r2SCAN meta-GGA run on HfZr₇Pt₂Cu₂ [Cm, no. 8] finished: average distance from Hf to its 13 nearest neighbors = 3.091 Å, average distance from Zr to its 13 nearest neighbors = 3.116 Å